formula  symmetry  method  real part of the dielectric constant at a wavelength of 633 nm  imaginary permittivity ε″ at 633 nm
Se2 Sn3 Te1  Immm, orthorhombic  r²SCAN+rVV10  6.3  47
YPt10Bi  Pmmm  r²SCAN  -7.1  24